First-principles data

2H-WS2 [P63/mmc, no. 194], Va_{W}-Va_{S} pair, 2H polytype, at the measured lattice, charge 0, atom: W with 5 S at 2.28 to 2.42 Å, 2.3 Å from the defect
functional: HSE06 ΔSCF on r2SCAN geometries
remark: such values missed their lab check, which had only other elements
core-level W 4f binding-energy shift (relative to the perfect crystal): 0.14 eV

the reaction Ir(EtCp)(chd)* → Ir(cyclo[CH2CHCHCHCHCH])(EtCp)* + H* on Ir(111) precovered with 7.4 O per nm², 1.61 nm² cell, chd: 1,3-cyclohexadiene
functional: harmonic transition-state theory on optB88-vdW//rev-vdW-DF2
remark: the same calculation in rev-vdW-DF2 missed its lab check on clean surfaces' barriers; includes a transfer of charge that depends on the cell, and is probably overstated; an adsorbed state may be short-lived; may be too fast, as any rise to the separated fragments isn't counted
log10 of the forward rate constant in s⁻¹ (200 °C): 7.5
log10 of the forward rate constant in s⁻¹ (300 °C): 8.3
log10 of the forward rate constant in s⁻¹ (400 °C): 9.0

amorphous InGaZnO4, O atom (neighbours Ga at 1.90 Å (which has 4 O), Zn at 1.92 Å (4 O), Zn at 1.96 Å (4 O), In at 2.62 Å (5 O); 2.5 Å from the defect) at interstitial H (charge -1; as H on metal; nearest metals Zn at 1.7 Å, Ga at 1.7 Å, Zn at 2.7 Å, Ga at 3.2 Å and Ga at 3.2 Å)
functional: HSE06 on r2SCAN geometries
remark: such values missed their lab check; a learned potential made the glass; usually not the lowest form at this charge; the sign means little, as η is near 1
quadrupole coupling C_Q of ¹⁷O: -2.77 MHz
field-gradient asymmetry η: 0.99

polar o-phase (Pca21) Hf0.5Zr0.5O2 (110) film with 8 layers of metal ions and vacuum on both sides, Ps along c, interleaved Hf and Zr atomic layers, double-sided H2O adsorption, 5 per side per 37 Å² cell
functional: r2SCAN+rVV10
remark: not checked against measurements
change from the bulk in the spacing between cation layers 1 and 2 (counted from the surface, mean of both faces): 2.3 %
change from the bulk in the spacing between cation layers 2 and 3 (counted from the surface, mean of both faces): -1.1 %
change from the bulk in the spacing between cation layers 3 and 4 (counted from the surface, mean of both faces): 1.6 %
change from the bulk in the spacing between cation layers 4 and 5 (counted from the surface, mean of both faces): -0.8 %

the gas-phase dissociation FNO2 → FNO + O
functional: CCSD(T)//ωB97X-D3(BJ)
remark: not checked against measurements
bond dissociation energy at 0 K: 2.74 eV

D022 HfGa3, r2SCAN-relaxed structure
functional: PBEsol + Boltzmann transport with a constant mean free path
remark: the same calculation in r2SCAN missed its lab check; the mean Hall coefficient's sign depends on the scattering that is assumed
ordinary weak-field Hall coefficient at 295 K (negative if electron-like) (field along a): 2.23 ×10⁻¹⁰ m³/C
ordinary weak-field Hall coefficient at 295 K (negative if electron-like) (field along c): 2.16 ×10⁻¹⁰ m³/C
ordinary weak-field Hall coefficient at 295 K (negative if electron-like) (averaged over directions): 2.20 ×10⁻¹⁰ m³/C

hexafluoroacetylacetone (enol) adsorbed on α-cristobalite SiO2(101) with 4.9 single silanols per nm², not dissociated, surface concentration 0.61E14 cm-2
functional: r2SCAN+rVV10
remark: this method missed its lab check
adsorption energy (negative if bound): -0.74 eV

In-Ga-Zn oxide (amorphous, 2:1:2 metal atomic ratio), Ga atom (bonded to 4 O; 2.35 Å from the defect) at interstitial H (charge +1; as a hydroxyl; nearest metals Ga at 2.3 Å, Ga at 2.3 Å, Zn at 2.7 Å, In at 2.8 Å and Zn at 3.0 Å)
functional: r2SCAN
remark: such values missed their lab check; a learned potential made the glass; the sign means little, as η is near 1
quadrupole coupling C_Q of ⁷¹Ga: -14.8 MHz
field-gradient asymmetry η: 0.94

the gas-phase dissociative ionization e⁻ + Mo(NtBu)2(NMe2)2 → Mo(NtBu)(NMe2)2⁺ + NtBu + 2 e⁻
functional: ωB97M-V//ωB97X-D3(BJ)
remark: not checked against measurements
thermochemical threshold energy at 0 K: 10.37 eV

Nb2PdS6 [C2/m, no. 12], structure optimized with r2SCAN, axes chosen so that a > c > b
functional: r2SCAN + Boltzmann transport with a constant mean free path
remark: this method missed its lab check; without dispersion, so weakly bound layers or chains may lie too far apart; it has a gap, or nearly one, in some functional, so may be no metal; the mean Hall coefficient's sign depends on the scattering that is assumed; so anisotropic that a polycrystal's value can lie far from the mean; numerically unsure, as it hardly conducts in one direction
ordinary weak-field Hall coefficient at 295 K (negative if electron-like) (averaged over directions): -24.2 ×10⁻¹⁰ m³/C

reactant complex of the gas-phase abstraction Ni(tmeda)Cl2 + CH3 → Ni(CH3N(CH2)CH2CH2N(CH3)CH3)Cl2 + CH4, doublet; tmeda: tetramethylethylenediamine
functional: PBE0-D3(BJ)//ωB97X-D3(BJ)
remark: not checked against measurements; spin-contaminated
enthalpy at 298 K relative to the separated reactants: -53.4 kJ/mol

gas-phase reaction SnH2F2⁻ → SnH2F⁻ + F
functional: ωB97M-V//ωB97X-D3(BJ)
remark: not checked against measurements
dissociation energy at 0 K: 3.57 eV

In-Ga-Zn oxide (amorphous, 1:1:4 metal atomic ratio), Zn atom (bonded to 4 O; 3.71 Å from the defect) at an O vacancy holding one H (charge -1; as H on metal; the missing O was bonded to 1 Ga and 2 Zn; nearest metals Zn at 1.6 Å, Zn at 1.7 Å, Zn at 2.1 Å, Zn at 2.2 Å and Zn at 3.3 Å)
functional: r2SCAN
remark: such values missed their lab check; a learned potential made the glass; it may ionize in a larger cell; metals trap two of the electrons, and in HSE06 such forms are almost never as stable as charge +1; includes a lasting rearrangement of the glass
quadrupole coupling C_Q of ⁶⁷Zn: -22.5 MHz
field-gradient asymmetry η: 0.82

hydroxylated (-111) surface of monoclinic ZrO2, with 4.5 bridging OH groups per nm², MoO2Br2 adsorbed, at a gas pressure of 10 Pa, in a 1.33 nm² simulation cell
functional: transition-state theory on r2SCAN+rVV10
remark: not checked against measurements; includes a rearrangement of the surface; the adsorbed molecule has a nearly broken bond
log10 of the equilibrium fractional coverage by the intact molecule, ignoring reactions (250 °C): 0.0

the gas-phase dissociative electron attachment e⁻ + SiCl2(NH2)2 → SiCl2(NH2)⁻ + NH2
functional: ωB97M-V//ωB97X-D3(BJ)
remark: not checked against measurements
thermochemical threshold energy at 0 K: 2.48 eV

low-k organosilicate glass (SiCOH) with a 1:3 CH3:Si ratio (Si30C10O55H30 supercell), reaction Si-CH3 + H2O → Si-OH + CH4 of one molecule with one Si-CH3 bond, at one 1.83 Å bond picked for a low transition state, with the attacked Si bonded to 3 O and 1 C, and the leaving C to 3 H and 1 Si at angles of 109°, 111° and 113° to the bond, before the molecule comes
functional: r2SCAN+rVV10
remark: the glass is a bond-switching model
Bader charge of the attacked Si: 3.15 e
Bader charge of the leaving C: -0.81 e